| Crystal | Space group | System | Functional | Remark | Result |
|---|---|---|---|---|---|
| MgHgSe₂ | P3m1, no. 156 | -2.25% uniaxial strain along [1-100] | SevenNet-l3i5 (machine-learned potential) | without LO-TO splitting | top zone-centre optical mode 254 cm-1 |
| CdH₂O₂ | P3̄m1, no. 164 | +1.5% uniaxial strain along [11-20] | HSE06@PBE | - | calculated smallest direct gap 3.715 eV |
| TaTi₃Si₄ | Pmmm, no. 47 | - | PBEsol | - | near-Fermi-level density of states (DOS, window half-width ≈ 0.2 eV) 0.579 states/eV per atom |
| Mo₃Ni | Pm3̄m, no. 221 | - | PBEsol | - | near-Fermi-level density of states (DOS, window half-width ≈ 0.2 eV) 0.806 states/eV per atom; average vF 5.407 10⁵ m/s; Voigt–Reuss–Hill shear modulus 86.12 GPa; Hill Young's modulus EH 232.9 GPa; C11 313.4 GPa; C12 237.5 GPa |